DFT results

Task: estimate the r2SCAN+rVV10 result for HfCl4 adsorbed on a full inhibitor layer of butanal (bound by butanal → C4H7O* + ½ H2; 5.4 per nm²), less one molecule per cell, on bare Pt(111) surface (1.67 nm² cell) (remark: the reference layer relaxed to a lower form).
Answer: shortest distance from the molecule's Cl to the surface's Pt 2.54 Å, shortest distance from the molecule's Hf to an inhibitor's O 2.11 Å, height of the precursor's Hf above the undisturbed layer's top heavy atom -1.6 Å and net Bader charge of the adsorbed molecule 0.02 e